Calculated properties

surface reaction RhF₂* → RhF* + F* on the Si-terminated MnP-type RhSi(011) surface (axes b < a < c) by harmonic transition-state theory on rev-vdW-DF2 (remark: this method missed its lab check on barriers; a bond is so stretched that an adsorbate may be little more than its pieces; the barrier may be too low, as DFT didn't follow the whole path; no saddle, as the path falls straight to the products; a reactant or product has no intact minimum) => log10 of the reverse reaction rate per site in s⁻¹ at unit coverages and 300 °C -0.6
W (110), bare, reaction SiMe2Cl2 → SiC2H6* + Cl* + Cl* (SiMe2Cl2 = dichlorodimethylsilane), 10 Pa gas pressure, 1.13 nm² cell by transition-state theory on r2SCAN+rVV10 (remark: this method missed its lab check on sticking probabilities; with estimated vibrations) => log10 of the prefactor of the reaction from the adsorbed state in s⁻¹ at 250 °C 12.1, log10 of the rate constant from the adsorbed state in s⁻¹ at 250 °C 8.4
isolated system of one neutral xenon atom and one neutral rhenium atom, lowest state identified, spin-unrestricted SCF by scalar-relativistic r2SCAN => N↑ − N↓ at 1.5 Å separation 3, N↑ − N↓ at 1.6 Å separation 3, N↑ − N↓ at 1.8 Å separation 3, N↑ − N↓ at 2 Å separation 3, N↑ − N↓ at 2.2 Å separation 5, N↑ − N↓ at 2.4 Å separation 5
isolated system of one neutral argon atom and one neutral chromium atom, lowest state identified, spin-unrestricted SCF by scalar-relativistic r2SCAN => ⟨S**2⟩ at r = 1.8 Å 12, ⟨S**2⟩ at r = 2 Å 12, ⟨S**2⟩ at r = 2.2 Å 12, ⟨S**2⟩ at r = 2.4 Å 12, ⟨S**2⟩ at r = 2.6 Å 12, ⟨S**2⟩ at r = 2.8 Å 12
gaseous TiCpH, name: (cyclopentadienyl)hydridotitanium by ωB97M-V without VV10//ωB97X-D3(BJ) => dipole moment 2.55 D
CH₂CH/Ir(211) by rev-vdW-DF2 => nearest-neighbour C_ads–Ir_surf distance 2.01 angstrom, r_max(C–H), adsorbate-internal bonds 1.10 angstrom, internal C-C bond length of the adsorbate 1.42 angstrom
β-Si3N4(0001) with 6.0 OH and 6.0 NH per nm², reaction O-[C3H9Si]* + MoCl5 → O-MoCl4* + [C3H9Si]Cl at a full inhibitor layer of (dimethylamino)trimethylsilane (bound by SiMe3(NMe2) + H* → SiC3H9* + C2H7N; 2.0 per nm²), 1.50 nm² cell by r2SCAN+rVV10 (remark: not checked against measurements; the slab has a lower form) => energy of the adsorbed products relative to the separated reactants -0.07 eV
HF₂⁻ attack on SiHF₂-H in water leading to Si–H cleavage, 3 extra explicit H2O, [etchant] = 1 M, associative pathway by ωB97M-V/SMD//B3LYP-D4 (remark: this method missed its lab check) => electronic part (gas phase) of the Gibbs activation barrier at 25 °C 90.6 kJ/mol, continuum solvation contribution to ΔG‡ at 25 °C -55.0 kJ/mol, ΔZPE term of the free-energy barrier ΔG‡ at 25 °C -1.8 kJ/mol, thermal enthalpy component of the free energy barrier at 25 °C -4.7 kJ/mol, entropic contribution (−TΔS‡) to the Gibbs free energy of activation at 25 °C 11.4 kJ/mol
initially bare Si(100), with buckled dimers (p(2×2)), then modified (added F: 8.5 per nm²), recoil ejection of F from the surface, kick along the outward normal to the F atom, which has 1 F-Si bond to the surface and is outermost, 1.18 nm² cell at 0 K by r²SCAN => initial length of the F–Si bond to the surface 1.61 angstrom, Bader partial charge on the recoil fluorine atom before it is kicked -0.84 e
AlN(0001) with 0.75 ML NH₂ and 0.25 ML NH₃ on the surface Al atoms, after the reaction N-H* + MoO₂Cl₂ → N-MoO₂Cl* + HCl, reaction MoO2Cl* + H2 → MoHOCl(OH)*, 10 Pa gas pressure, 1.00 nm² cell by transition-state theory on optB88-vdW//r2SCAN+rVV10 (remark: not checked against measurements; the polar slab has an unscreened field; the precursor's own reaction is doubtful; the reference surface relaxed to a lower form; with estimated vibrations) => log10 of the rate constant from the adsorbed state in s⁻¹ at 250 °C -7.1
polar Pca2₁ phase of ZrO₂ with 3.12 cat.% Sr and compensating vacancies on 1.56% of O sites, uniform cation-plane-crossing switching path through Pbcm (oxygen crosses), (111) film, ε_biax = +3%, one quasirandom Zr₃₁SrO₆₃ cell by r2SCAN+rVV10 => mean anion travel with respect to the cation sublattice 0.832 angstrom, effective charge per anion over the polarisation reversal path -2.01 e
gaseous CoCp(CO)(N2)⁺, doublet, cation of: carbonyl(cyclopentadienyl)(dinitrogen)cobalt by PBE0-D3(BJ)//ωB97X-D3(BJ) => E_elec(S = 3/2) − E_elec(S = 1/2) 0.52 eV
polar Pca2₁ phase of ZrO₂ with 6.25 cat.% Ni and compensating vacancies on 3.12% of O sites, zero stress, one Zr₃₀Ni₂O₆₂ special quasirandom structure (SQS) by r2SCAN+rVV10 (remark: not checked against measurements) => direction-averaged optical permittivity 5.00
aqueous cleavage of the B-O bond of B(OH)2-OSi(OH)3 (a cluster model of borosilicate glass) by two HF, with 3 extra water molecules treated explicitly, 1 mol L⁻¹ preassembled etchant, via an associative pathway by ωB97M-V/SMD//B3LYP-D4 (remark: this method missed its lab check) => ΔG‡ at 25 °C (maximum rise in G from the reactants or any prior minimum) 47.6 kJ/mol, decadic logarithm of the Eyring–Polanyi rate per bond in s⁻¹ at 25 °C with the pre-formed etchant complex at 1 mol dm⁻³ 4.5
reaction Al(N(CH3)2)(CH3)* → Al(N(CH3)2)* + CH3* on Mo(321) by harmonic transition-state theory on r2SCAN+rVV10//rev-vdW-DF2 (remark: the same calculation in rev-vdW-DF2 missed its lab check on barriers) => log10 of the rate constant of the forward reaction in s⁻¹ at 200 °C 11.1, log10 of the rate constant of the forward reaction in s⁻¹ at 300 °C 11.3, log10 of the rate constant of the forward reaction in s⁻¹ at 400 °C 11.4, log10 of the reverse reaction rate per site in s⁻¹ at unit coverages and 300 °C 4.8
monoclinic hafnium dioxide, Ruᵢ, M_tot = 0 μ_B at q = 0, M_tot = 1 μ_B at q = -1, metastable state at q = 0 by DD-r2SCAN (remark: a lower electronic state was found; one charge is never the lowest (negative U); from an extrapolated curve; such barriers missed their lab check, and real ones can be far lower) => classical electron capture barrier at charge 0 from the configuration coordinate diagram 0.00 eV